| formula | system | theory | remark | infrared intensity (per cell, field normal to the surface) [km/mol] |
|---|---|---|---|---|
| SiO2(101) (α-cristobalite, 4.9 single silanols/nm²) | band of the Si-O stretch of OH bonded to Si (mixed with the motion of the slab's own bonds; bend of CH bonded to two C and Ir; one mode per cell) at the reacting site after the step O-H* + Ir(MeCp)(chd) → O-Ir(chd)* + MeCpH (chd = 1,3-cyclohexadiene), simulation cell of 1.6 nm² | rev-vdW-DF2 | not checked against measurements; the product may have lower forms | 19 |